{"formula": "C1 O6 Si2", "sg": "C2, monoclinic", "case": "neutral O-site vacancy (site 3 of 3), relative to the pure elements, supercell of 36 atoms", "xc": "PBE", "remark": "doubtful: it includes the strain energy of another functional's geometry", "defect formation energy [eV]": 5.02}
{"formula": "MoSi2-type OsAl2", "case": "-1.6% biaxial strain in the (001) plane", "xc": "HSE06@PBE", "remark": "doubtful: the step to a band edge, which was taken from another method's bands, may not hold here", "calculated widest gap near the Fermi level [eV]": 1.050, "calculated gap between filled and empty levels [eV]": 1.050}
{"formula": "Ge3 Sn1", "sg": "R3m, rhombohedral", "case": "(11-20)-oriented surface, hydrogen-terminated film, 4.2 Å thick", "xc": "PBEsol", "ionization energy [eV]": 4.90}
{"formula": "B2 ScAg", "case": "(1 1 0)-oriented surface, slab thickness = 12.2 Å", "xc": "PW91", "calculated band gap [eV]": 0.00}
{"formula": "Cd2 Hg1 S2 Se1", "sg": "P3m1, trigonal", "case": "(11-20)-oriented surface, slab thickness = 8.4 Å", "xc": "PBEsol", "mean distance to the nearest neighbour [Å]": 2.499, "distance between the film's outermost nuclei [Å]": 7.112, "shortest distance between two atoms [Å]": 2.452}
{"formula": "rutile (titanium dioxide)", "case": "(0 0 1)-oriented surface, slab thickness = 5.9 Å", "xc": "PBE+U", "electron affinity [eV]": 3.77, "observed": "TiO2 (rutile, P42/mnm): electron affinity 4 eV (single crystal, vacuum-reduced n-type, derived using Au work function 4.9 eV, Au Schottky barrier height)"}
{"formula": "SnGeSe2", "sg": "P21/m", "xc": "rev-vdW-DF2", "volume [Å³/atom]": 25.6}
{"formula": "GaTeCl", "case": "Sn substituting for Ga in a sheet, 1 in 12", "xc": "HSE06@PBE", "ionization energy [eV]": 5.78}
{"formula": "beta-RuP4", "sg": "P-1", "case": "Co substituting for Ru (site 1 of 2), 1 in 6", "xc": "PBE", "net spin moment of the cell [μB]": 1, "largest spin moment on one atom [μB]": 0.589}
{"formula": "SnGe5", "sg": "Imm2", "case": "(010) surface, 12.4 Å film, hydrogen-capped", "xc": "PBEsol", "distance between the film's outermost nuclei other than H [Å]": 10.38, "shortest distance between two atoms other than H [Å]": 2.445}
{"formula": "Sn3GeO8", "sg": "Cmmm", "xc": "PBE", "lattice constant a [Å]": 6.695, "lattice constant b [Å]": 6.724, "lattice constant c [Å]": 6.328}
{"formula": "Pd3PtSe4S4", "sg": "P-1", "xc": "PBEsol", "energy of mixing from PdSeS and PtSeS in the P21/c structure [meV/atom]": 0.321}